DFT results

We ran r2SCAN meta-GGA on Sr2Cu3P4 [Ibam, no. 72] and found that its average partial charge on strontium by Bader partitioning is 1.43 e, its average partial charge on copper by Bader partitioning is 0.18 e and its average partial charge on phosphorus by Bader partitioning is -0.85 e. We ran r2SCAN+U on Ca2LaCu2GaO7 [P1] and found that its average partial charge on calcium by Bader partitioning is 1.60 e, its average partial charge on lanthanum by Bader partitioning is 2.12 e, its average partial charge on copper by Bader partitioning is 1.09 e, its average partial charge on gallium by Bader partitioning is 1.86 e and its average partial charge on oxygen by Bader partitioning is -1.34 e. When ordered Ba0.5Ca0.5 [P4/nmm, no. 129] is calculated with r2SCAN meta-GGA, the average partial charge on barium by Bader partitioning is 0.37 e and the average partial charge on calcium by Bader partitioning is -0.37 e. We ran r2SCAN meta-GGA on Fe5Co2Ni3 [C2/m, no. 12] and found that its average partial charge on iron by Bader partitioning is 0.32 e, its average partial charge on cobalt by Bader partitioning is -0.22 e and its average partial charge on nickel by Bader partitioning is -0.39 e.